First-principles data

[harmonic transition-state theory on rev-vdW-DF2] decomposition of HCl* to Cl* and H* on the (10-12) surface of NbSi2, Si-terminated and precovered with 9.1 Cl per nm², cell cross-section 1.53 nm^2 (remark: this method missed its lab check on clean surfaces' barriers; the surface itself rearranges; the layer rearranges into a higher form than its reference, and a lower one may exist; the layer rearranges into a lower form than its reference; the layer has a lower arrangement that the search missed; counts from the reactant's rearranged layer; the search may have missed a lower arrangement of the layer; may include a further rebuilding of the surface): lg(k_rev/s⁻¹) at 300 °C, site-normalised, unit coverages = -3.8
[r²SCAN+rVV10//rev-vdW-DF2] N(CH3)2 adsorbed on Al/Ru-terminated RuAl(110), cell cross-section 1.01 nm^2 (remark: not checked against measurements; the surface itself rearranges; a forced packing, past saturation; the slab's lower magnetic state isn't used): mean formation energy per adsorbate at 6.9 per nm², referenced to CH4(g), NH3(g) and H2(g) = 2.61 eV
[ωB97X-D3(BJ)] the product complex of the gas-phase ligand exchange Pt(CH3)2(cod) + Al(N(CH3)2)3 → Pt(N(CH3)2)(CH3)(cod) + Al(N(CH3)2)2(CH3), singlet; cod: 1,5-cyclooctadiene: scissile Pt–C bond distance = 3.43 Å, Pt-C Mayer bond order (bond broken by the reaction) = 0.04, scissile Al–N bond distance = 2.03 Å, Al-N Mayer bond order (bond broken by the reaction) = 0.56, Pt-N bond distance (bond that forms during the reaction) = 2.10 Å, Pt–N Mayer BO (bond made in the reaction) = 0.47
[harmonic transition-state theory on optB88-vdW//rev-vdW-DF2] the reaction Si2Cl6* → SiCl2SiCl3* + Cl* on Si-terminated PtSi(011) (axes b < a < c) precovered with 3.8 CH3 per nm², 1.58 nm² cell (remark: the same calculation in rev-vdW-DF2 missed its lab check on clean surfaces' barriers; DFT didn't follow the whole path; may be too fast, as any rise to the separated fragments isn't counted): lg(k_fwd/s⁻¹) at 200 °C = 7.1, lg(k_fwd/s⁻¹) at 300 °C = 7.9, lg(k_fwd/s⁻¹) at 400 °C = 8.5, log10 of the reactive sticking coefficient at 300 °C, neglecting site blocking by the layer = -2.4
[RPBE//r²SCAN+rVV10] bare InP(110) following oxygen adsorption, 24.5 × 10¹⁴ cm⁻² O added, removal of one surface atom as In(g), 1.47 nm^2 surface supercell (remark: not checked against measurements; a rebuilt layer, which a real surface needn't reach; an upper bound): lowest removal energy found among the sites, with any ligands supplied by the surface = 4.20 eV
[r²SCAN on r²SCAN+rVV10 geometries] Pca2_1 ZrO2 (101) slab in vacuum (8 cation layers), spontaneous polarization along c, 1 O²⁻ per 37 Å² cell added at the face P points toward and removed at the face P points away from (remark: not checked against measurements; includes the effect of the field from its faces' net charge; the bare film is only metastable): energy change ΔE on adding charges to the faces of the bare film, per pair (negative if exothermic) = -0.659 eV
[r²SCAN+rVV10] ferroelectric Pca2_1 Hf0.5Zr0.5O2(001) film sandwiched between Mo(110) electrodes under short-circuit conditions, 8 cation planes thick, ordered alloy, bcc Mo strained to fit the film, abrupt single-domain model, polarization counted from cubic fluorite, with Mo in place of all the outermost cations and 1 O added for each outermost cation at its top interface, polarized away from the top interface (remark: not checked against measurements; sensitive to spin; the film became distorted at an interface): top-interface n-type SBH change from its stoichiometric value = 1.16 eV
[optB88-vdW//rev-vdW-DF2] Si2H6 adsorbed on Si-terminated C54-TiSi2(111) precovered with 3.9 (Cp) per nm², cell cross-section 1.82 nm^2 (remark: the same calculation in rev-vdW-DF2 missed its lab check on clean surfaces; an adsorbed state may be short-lived; the layer has a lower arrangement that the search missed; the clean surface's cell may differ in width; it binds differently on the clean surface): change in E_ads with respect to the pristine surface (positive = less strongly bound) = 0.05 eV
[r²SCAN+rVV10] polar orthorhombic (Pca21) Hf0.5Zr0.5O2 with Sn on 6.25% of the cation sites, (111) film at +2% biaxial strain, one quasi-random Hf15Zr15Sn2O64 cell: cell volume normalised by the number of cation sites = 34.33 Å^3, avg. polar displacement of anions vs. ideal fluorite lattice sites = 0.248 Å, σ_∥ (mean in-plane stress, tensile positive) = 5.9 GPa
[r²SCAN+rVV10] Pca2_1 Hf0.5Zr0.5O2 (010) slab in vacuum (6 cation layers), polar axis c, Hf and Zr in alternate planes, 2×1 cell, bare, doped with 1 Sr for Hf and 1 O vacancy per 53 Å² cell, dopants in the second cation layer (remark: not checked against measurements): mean Δ bond vector, doped vs undoped, in cation layer 1 from the dopant-side face = 0.63 Å, mean Δ bond vector, doped vs undoped, in cation layer 2 from the dopant-side face = 0.79 Å, mean Δ bond vector, doped vs undoped, in cation layer 3 from the dopant-side face = 0.47 Å, mean Δ bond vector, doped vs undoped, in cation layer 4 from the dopant-side face = 0.22 Å, mean Δ bond vector, doped vs undoped, in cation layer 5 from the dopant-side face = 0.07 Å, mean Δ bond vector, doped vs undoped, in cation layer 6 from the dopant-side face = 0.03 Å
[optB88-vdW on rev-vdW-DF2 geometries] Ge(111), with one H on each top Ge atom, ordered monolayer of the alkyne C10H18 (Ge-H* + R-C≡CH → Ge-CH=CHR*, R = octyl), 4.81 molecules per nm², 2 per cell (remark: not checked against measurements): ΔE_rxn per molecule (vs uncoated surface + gas, negative if favourable) = -2.86 eV
[HSE06 at r²SCAN's lattice] w-aluminium nitride, Si–vacancy defect pair (Si_Al–V_Al), q = +1, point group C1 (remark: the ground state's spin is unsure): length of the shortest Si–N bond at the defect center = 1.703 Å
[DD-RSH-CAM] 1T-hafnium(IV) sulfide (space group P-3m1), Ag in an interstitial position: nearest-neighbor Ag-S distance (charge state +1) = 2.64 Å
[r2SCAN] RuSi (ruthenium monosilicide) (space group Pm-3m), interstitial Os (Os_i) diffusion: Bader charge of Os in the lowest-energy configuration = -1.03 e, magnetic moment of Os in the lowest-energy state = 0 μ_B, relaxation volume in the lowest-energy state = 28.0 Å^3, shortest Os–Si interatomic distance in the most stable configuration = 2.55 Å, shortest Os–Ru interatomic distance in the most stable configuration = 2.93 Å
[HSE06] near-interface H interstitial at SiO2 on GaN(1-100), 1.3 Å deep on the GaN side of interface 2, q = +1 bonds to 1 N, q = -1 bonds to 3 Ga (remark: one site in one model; its depth differs with its charge): M_tot (spin) for charge state -1 = 0.00 μ_B, nearest-neighbour distance of the H atom (H–Ga), q = -1 = 1.767 Å, IAO charge of the H atom, charge state -1 = -0.25 e
[rev-vdW-DF2 + harmonic transition-state theory] N migration toward the Al-terminated (100) face of NiAl from below, 1.5 N nm⁻², initial state: lowest-energy site 2.15–4.3 Å deep, final state: lowest-energy site ≤ 2.15 Å deep (remark: not checked against measurements; run without spin, though it may be magnetic): log₁₀ rate constant (s⁻¹) at 200 °C = 8.9, log₁₀ rate constant (s⁻¹) at 300 °C = 9.6, log₁₀ rate constant (s⁻¹) at 400 °C = 10.1